Computed values

BaPd2P4 (I4/mmm); LDA (remark: doubtful: it includes the strain energy of another functional's geometry); formation energy from the elements: -0.7 eV/atom
Cu2ZnI4 (I-42m); PBEsol; formation energy from the elements: -0.5 eV/atom
Mg2Cu3As (R-3m); r2SCAN (remark: without LO-TO splitting); maximum zone-center phonon frequency (no LO-TO splitting): 287 1/cm
Sc5Ga3N8 (Immm); HSE06; density: 5.312 g cm⁻³; mean distance to the closest neighbouring atom: 2.145 Å; a: 4.420 Å; lattice parameter b: 4.443 Å; length of lattice vector c: 17.38 Å; average Ga-site bond length (6 nearest neighbors): 2.188 Å
SrPAs (Cmcm); HSE06 (remark: doubtful); density of states within about 0.2 eV of the Fermi energy: 0.261 states/eV per atom
NiAgBi4 (P4/mmm); MACE-MPA-0 (machine-learned potential); bulk modulus: 55 GPa
AgBiO2 (R-3m); r2SCAN; average volume per atom: 18 Å³/atom
Ti3Sn (Pm-3m), uniaxial [111] strain of +0.5%; PBEsol (remark: without LO-TO splitting); maximum zone-center phonon frequency (no LO-TO splitting): 248 1/cm